{"compound": "amorphous In-Ga-Zn-O (In:Ga:Zn = 1:1:2)", "system": "Ga atom (bonded to 5 O; 3.73 Å from the defect) at interstitial H (charge +1; as a hydroxyl; nearest metals Zn at 2.2 Å, Zn at 2.5 Å, Zn at 2.5 Å, In at 2.7 Å and Zn at 3.1 Å)", "method": "HSE06 on r2SCAN geometries", "remark": "such values missed their lab check; a learned potential made the glass; the sign means little, as η is near 1", "quadrupole interaction constant C_Q of the ⁷¹Ga nucleus [MHz]": -19.4}
{"compound": "SiH₂I₂(a) → SiH₂I(a) + I(a) on the Si-terminated (10-12) face of TaSi₂", "method": "rev-vdW-DF2", "remark": "it probably has a faster way to split", "d(I–Si) at the transition state for the bond being cleaved [Å]": 2.95, "transition-state imaginary-mode wavenumber with immobile slab atoms, sign dropped [1/cm]": 87, "total net Bader charge of the adsorbed species in the TS geometry [e]": -0.74, "ZPVE correction to the forward barrier height [eV]": -0.05}
{"compound": "tetragonal lanthanum dicarbide", "system": "structure optimized with r2SCAN", "method": "r2SCAN + SOC", "average carrier speed at the Fermi level [×10⁵ m/s]": 8.51}
{"compound": "bare TiN(100)", "system": "O atom (in C5H9O2; bonded to C, and to Ti of the surface; one of 2 alike) of reacted tBuCOOH (split into C5H9O2 (on Ti) and H (on Ti)), coverage 0.86 per nm²", "method": "RPBE ΔSCF on r2SCAN+rVV10 geometries", "remark": "not checked against measurements; other products may be lower", "core-level O 1s binding-energy shift (relative to O bonded to C in gaseous tBuCOOH, after adding the adsorbate-free surface's work function) [eV]": -3.25}
{"compound": "bare W(110)", "system": "reaction aniline → NHPh* + H* (by N-H scission), 1.13 nm² cell, gas at 10 Pa", "method": "transition-state theory on rev-vdW-DF2//r2SCAN+rVV10", "remark": "this method missed its lab check on sticking probabilities; assumes that the H is carried off", "log10 of the site-normalized net reaction rate in s⁻¹ at 150 °C, with competing channels neglected": 4.3, "log10 of the site-normalized net reaction rate in s⁻¹ at 250 °C, with competing channels neglected": 4.4, "log10 of the site-normalized net reaction rate in s⁻¹ at 350 °C, with competing channels neglected": 4.3, "log10 of the site-normalized net reaction rate in s⁻¹ at 450 °C, with competing channels neglected": 4.3}
{"compound": "bare (0001) surface of α-Al₂O₃", "system": "surface Al atom (bonded to 3 O, and to C of the adsorbate; 0.5 Å above the adsorbate-free surface's top heavy atom; one of 2 alike) beside reacted InMe3 (split into CH3In (on O) and 2 × CH3 (on Al)), surface coverage 0.73 nm⁻²", "method": "r2SCAN ΔSCF on r2SCAN+rVV10 geometries", "remark": "its lab check passed, but had no case like this; its calibration, in a metal, may not carry over; other products may be lower", "aluminum 2p3/2 ionisation energy referred to the adsorbate-free surface's vacuum level after calibration against a single measured line [eV]": 77.75}
{"compound": "zirconium disilicide (0 2 1)", "space_group": "Cmcm", "system": "outer planes as cut: Si/Si/Si/Si at depths of 0.0/0.4/1.3/1.6 Å, axes: 3.7 × 14.8 × 3.7 Å", "experiment": "ZrSi2 (Cmcm): work function = 3.9 eV (approximate mid-value of reported values)", "method": "rev-vdW-DF2", "remark": "not checked against measurements; the surface reconstructs far from this termination", "work function [eV]": 4.92}
{"compound": "Ta", "space_group": "Im-3m", "system": "vanadium (V, which isn't a vacancy) on Ta's site", "method": "r²SCAN", "remark": "the same calculation in PBEsol missed its lab check", "elastic dipole P, with Pij = P δij (positive for expansion of the host) [eV]": -4.1}
{"compound": "on Cu(111), the step Cu(cyclo-CH₂CH₂CHCHCH₂CHCHCH)(a) → Cu(a) + cyclo-CH₂CH₂CHCHCH₂CHCHCH(a)", "method": "optB88-vdW//rev-vdW-DF2", "remark": "this method puts whole depositions too far uphill", "ΔE_rxn (species adsorbed separately) [eV]": 0.40}
{"compound": "gas-phase reaction Ru(dmap)3 + H2O → Ru(OH)(dmap)2 + Hdmap", "system": "dmap: 1-dimethylamino-2-propoxo", "method": "ωB97M(2)//PBE0-D3(BJ)", "remark": "not checked against measurements", "ΔH(298 K) of reaction [kJ mol⁻¹]": 39.7}
{"compound": "amorphous In-Ga oxide (In:Ga = 1:5)", "system": "O atom (bonded to 1 In and 2 Ga; 3.48 Å from the defect) at an O vacancy holding two H (charge 0; as two H on metals; the missing O was bonded to 3 Ga; nearest metals Ga at 2.0 Å, Ga at 2.0 Å, Ga at 2.5 Å, Ga at 3.2 Å and Ga at 3.6 Å)", "method": "r²SCAN", "remark": "such values missed their lab check; a learned potential made the glass", "¹⁷O NMR quadrupolar coupling parameter C_Q [MHz]": 6.10, "EFG asymmetry parameter η": 0.10}
{"compound": "an O vacancy in amorphous Ga-Zn oxide (Ga:Zn = 1:2)", "system": "156-atom sample no. 2, Fermi level at the conduction band minimum, against ½O2", "method": "r²SCAN", "remark": "a learned potential made the glass; not checked against measurements", "minimum formation energy among the sites for charge +2 [eV]": 2.50}
{"compound": "reaction RuCp2* → Ru(cyclo[CCHCHCHCH])(Cp)* + H* on Ru(0001) precovered with 1.9 (Cp) per nm²", "system": "simulation cell of 1.59 nm² in the surface plane", "method": "RPBE//rev-vdW-DF2", "remark": "the reactant is unbound in this method, so this means little", "forward barrier Ea,fwd, referenced to the adsorbed reactant [eV]": 0.89}
{"compound": "a-Ga-Zn-O (cation ratio Ga:Zn = 1:1)", "system": "O atom (bonded to 2 Ga and 1 Zn; 3.28 Å from the defect) at an O vacancy holding one H (charge +1; as H on metal; the missing O was bonded to 2 Ga and 2 Zn; nearest metals Zn at 1.6 Å, Zn at 1.9 Å, Ga at 3.1 Å, Zn at 3.1 Å and Ga at 3.2 Å)", "method": "LAK on r2SCAN geometries", "remark": "such values missed their lab check; a learned potential made the glass; includes a lasting rearrangement of the glass", "¹⁷O NMR quadrupolar coupling parameter C_Q [MHz]": 6.24}
{"compound": "isolated Mo adatom on the bare MgO(100) surface", "method": "transition-state theory on r2SCAN+rVV10", "remark": "this method missed its lab check on barriers", "hopping rate per path in the easiest direction at 25 °C [s⁻¹]": 2.4e+09, "hopping rate per path in the easiest direction at 100 °C [s⁻¹]": 7.8e+09, "hopping rate per path in the easiest direction at 250 °C [s⁻¹]": 3e+10}
{"compound": "Ge–N bond scission in Ge(OH)₃-NH₂ (oxidized Ge nitride surface cluster) by aqueous HF in the presence of H₃O⁺", "system": "explicit solvation by 3 extra waters, 1 molar etchant in preassociated form, associative channel", "method": "ωB97M-V/C-PCM//B3LYP-D4", "remark": "this method missed its lab check", "Gibbs free energy of association of the separated reactants into the reactant complex at 25 °C [kJ mol⁻¹]": -5.2, "Gibbs free energy of the intermediate (adduct) relative to the separated reactants at 25 °C [kJ mol⁻¹]": -62.0, "G_rel(TS2) at 25 °C (Ge–N bond rupture, isolated reactants = 0) [kJ mol⁻¹]": -4.9, "ΔG(separated reactants → product complex) at 25 °C [kJ mol⁻¹]": -84.3}
{"compound": "the gas-phase reaction MoOI3 → MoOI2 + I", "method": "rev-vdW-DF2//PBE0-D3(BJ)", "remark": "not checked against measurements", "enthalpy change for the reaction at 298 K [kJ mol⁻¹]": 240.1}
{"compound": "gaseous AsHF", "system": "name: fluorohydridoarsenic", "method": "binary-encounter-Bethe (BEB) theory on Hartree-Fock orbitals with an ωB97M-V threshold", "remark": "not checked against measurements", "electron-impact ionization rate constant (Maxwellian EEDF, Te = 2 eV) [m³/s]": 1.7e-16, "electron-impact ionization rate constant (Maxwellian EEDF, Te = 3 eV) [m³/s]": 1.2e-15, "electron-impact ionization rate constant (Maxwellian EEDF, Te = 5 eV) [m³/s]": 7.1e-15, "electron-impact ionization rate constant (Maxwellian EEDF, Te = 10 eV) [m³/s]": 3.5e-14}
{"compound": "one adsorbed molybdenum atom on a dimerized Si(100)-(2×1) surface whose dimer atoms each carry a single hydrogen atom", "system": "any adsorbate–surface reaction included", "method": "GGA-PBEsol", "remark": "the same calculation in r2SCAN+rVV10 missed its lab check; an atom lies within the surface; it reacts with the surface, and a lower structure may well be missing", "atomic binding energy to the surface, referenced to the atom in vacuum (positive if bound) [eV]": 4.08}
{"compound": "SiHCl3 adsorbed on Ni(111)", "method": "detailed balance with unit sticking on optB88-vdW//rev-vdW-DF2", "remark": "the same calculation in rev-vdW-DF2 missed its lab check on binding energies; some starts fell apart, so it may be short-lived", "log10 k_des (s⁻¹) at 200 °C": 10.6, "log10 k_des (s⁻¹) at 300 °C": 11.4, "log10 k_des (s⁻¹) at 400 °C": 11.9}
{"compound": "aluminum nitride", "system": "As_Al, charge -3, spin 1/2, about C1 symmetry, nucleus: Al with 4 N at 1.84 to 1.92 Å, 2.73 Å from the atom with the most spin", "method": "HSE", "remark": "this charge is never the stable one; the isotropic part lacks core polarization", "isotropic ²⁷Al HFCC [MHz]": -8.73, "axial hyperfine coupling constant b of ²⁷Al with A∥ = a + 2b [MHz]": 1.29}
{"compound": "unfunctionalized a-HfO₂", "system": "reaction MoO2Cl2 → MoO2Cl* + Cl* (dissociative adsorption), periodic cell with a 1.19 nm² cross section", "method": "rev-vdW-DF2//r2SCAN+rVV10", "remark": "not checked against measurements; one patch of a glass that a learned potential made", "reaction energy ΔEr with respect to the isolated reactants [eV]": -2.44, "reaction energy (from the separated reactants to the product, at the best site found) [eV]": -3.29}
{"compound": "silicon nitride", "system": "recoiling N atom, β-phase Si₃N₄, primary knock-on atom off the C3 axes, 3-fold coordinated by Si, 182-atom simulation cell at 0 K, launched in the [0.21 -0.78 0.57 1] direction, 27° from head-on with a bonded neighbour, aimed to miss the Si atom 1.5 Å ahead by 0.8 Å", "method": "r2SCAN molecular dynamics", "maximum displacement of the primary knock-on atom after a recoil of 11.9 eV [Å]": 1.03, "maximum displacement of the primary knock-on atom after a recoil of 14.3 eV [Å]": 1.25, "maximum displacement of the primary knock-on atom after a recoil of 17.2 eV [Å]": 1.68, "maximum displacement of the primary knock-on atom after a recoil of 20.6 eV [Å]": 2.46, "maximum displacement of the primary knock-on atom after a recoil of 22.6 eV [Å]": 2.68, "maximum displacement of the primary knock-on atom after a recoil of 24.8 eV [Å]": 3.04}
{"compound": "SiO₂(101) (α-cristobalite, 4.9 single silanols/nm²)", "system": "reaction O-H* + InCl3 → O-InCl2* + HCl (first ligand exchange), periodic cell with a 1.63 nm² cross section", "method": "HSE06-D3(BJ)//r2SCAN+rVV10 with a ωB97M-V cluster correction", "remark": "not checked against measurements", "energy change on reactant adsorption (adsorbed minus separated) [eV]": -1.41, "reaction energy from separated reactants to separated products [eV]": -0.35, "ΔE (separated reactants → adsorbed products, before desorption) [eV]": -0.73, "desorption energy of the gas-phase product [eV]": 0.39}
{"compound": "a free-standing (001) film of 6 cation layers cut from tetragonal (P42/nmc) ZrO2", "system": "indexed on a 3.6 × 3.6 × 5.2 Å cell, with 1 H2O taken up on each face per 26 Å² cell", "method": "r2SCAN on r2SCAN+rVV10 geometries", "remark": "the same calculation in r2SCAN+rVV10 missed its lab check; the film left that phase as it relaxed, and what it became depends on the search", "ΔE_ads per H₂O vs. the bare slab (exothermic if negative) [eV]": -1.812}
{"compound": "InGaZnO₄ (amorphous, low density, 4.75 g/cm³)", "system": "Zn atom (bonded to 3 O; 3.23 Å from the defect) at an O vacancy (charge +2; the missing O was bonded to 1 In, 1 Ga and 1 Zn; nearest metals Zn at 2.0 Å, In at 2.3 Å, Ga at 2.9 Å, Zn at 3.2 Å and Ga at 3.3 Å)", "method": "r²SCAN", "remark": "not checked against measurements; a learned potential made the glass; without the cell's charged background, about 0.2 eV higher per unit of positive charge; with the core hole its sign may differ", "Zn 1s binding energy shift in the initial-state approximation, relative to the Zn mean in the pristine film [eV]": 0.88, "change in the atom's initial-state Zn 1s binding energy on introducing the defect [eV]": 0.04}
{"compound": "rutile-type TiO₂ with 1 substitutional Al on the Ti sublattice and 1 interstitial Li per 16-formula-unit cell", "system": "lowest-energy configuration found, relaxed to zero stress, space group Cm, parent rutile axes with a ≤ b", "method": "r2SCAN+rVV10", "remark": "not checked against measurements; the rutile cell can't hold a distortion that may lower it; undoped rutile TiO2 comes out much too soft; includes local shifts around the defects", "mean polar displacement Δ_Ti along a [Å]": 0.005, "mean polar off-centring of titanium along the b axis [Å]": 0.005, "mean polar displacement Δ_Ti along c [Å]": 0.000, "point-charge polarization with formal ionic charges [μC/cm²]": 1.4}
{"compound": "gas-phase reaction Si(NMe2)3(OAc) → Si(NMe2)3 + OAc", "method": "a collision-limit estimate on PBE0-D3(BJ)", "remark": "not checked against measurements", "maximum possible log10 k∞ at 200 °C, k∞ in s⁻¹": -33.3, "maximum possible log10 k∞ at 300 °C, k∞ in s⁻¹": -23.9, "maximum possible log10 k∞ at 400 °C, k∞ in s⁻¹": -17.3}
{"compound": "the gas-phase dissociation n-C4F9⁻ → CF3CF2CF2CF + F⁻", "system": "parent molecule: nonafluorobutyl radical", "method": "ωB97M-V//ωB97X-D3(BJ)", "remark": "not checked against measurements", "0 K dissociation energy [eV]": 3.50}
{"compound": "Cl on S's site near the interface of amorphous HfO2 on monolayer MoS2", "system": "1.3 Å from interface 1 in monolayer MoS₂", "method": "r2SCAN+rVV10", "remark": "one site in one model; includes a wider rearrangement of the stack; the same calculation in HSE06 missed its lab check", "trap level Et(+1/0) measured from EV of the MoS₂ monolayer [eV]": 1.46}
{"compound": "gaseous InMeEt", "system": "name: ethyl(methyl)indium", "method": "ωB97X-D3(BJ)", "length of the shortest bond between central In and ligand C [Å]": 2.187, "longest centre–ligand distance r_max(In–C) [Å]": 2.198, "C–In–C angle [°]": 116}
{"compound": "gas-phase ion-pair formation e⁻ + (SiH2O)3 → H5O3Si3⁺ (SMILES O1[SiH]O[SiH2]O[SiH2]1) + H⁻ + e⁻", "system": "parent molecule: cyclotrisiloxane", "method": "PBE0-D3(BJ)//ωB97X-D3(BJ)", "remark": "not checked against measurements", "thermochemical threshold Eth(0 K) [eV]": 10.06}